Simulation summary

Crystal; System; Functional; Remark; Calculated gap of the thin slab with its surface states (before adsorption) [eV]; Highest occupied level of the slab (before adsorption, relative to vacuum) [eV]; Lowest unoccupied level of the slab (before adsorption, relative to vacuum) [eV]; Calculated gap of the thin slab with its surface states (with the molecule adsorbed) [eV]; Highest occupied level of the slab (with the molecule adsorbed, relative to vacuum) [eV]; Lowest unoccupied level of the slab (with the molecule adsorbed, relative to vacuum) [eV]
InP (001) 2x2 with H surface termination; reaction InCl(g) → InCl* (adsorption of a growth species), one H on each dimer, 1.39 nm² cell; HSE06-D3(BJ)//r2SCAN+rVV10; its k-points omit Γ, so the gap may be too wide; 1.90; -5.30; -3.40; 1.98; -5.17; -3.19